Computed values

Calculations on Au1 Ca1 Mg5 (No. 63) with DFT-r2SCAN yield a ΔEf of -0.29 eV atom⁻¹.